First-principles data

Formula & Space group & Method & Exciton binding energy Eb (Wannier–Mott model) [eV] & Wannier exciton Bohr radius aX [Å] \\
\hline
calcite-type ScBO₃ & R3̄c, No. 167 & the Wannier-Mott model (on r²SCAN's masses and permittivity) & 0.828 & 2.4 \\
TlYO₃ & Ibca, No. 73 & the Wannier-Mott model (on r²SCAN's masses and permittivity) & 0.129 & 11.1 \\
GaSeCl & P-3m1 & the Wannier-Mott model (on r²SCAN's masses and permittivity) & 0.099 & 15.8 \\
AlSeBr & P6₃mc, No. 186 & the Wannier-Mott model (on r²SCAN's masses and permittivity) & 0.159 & 10.9 \\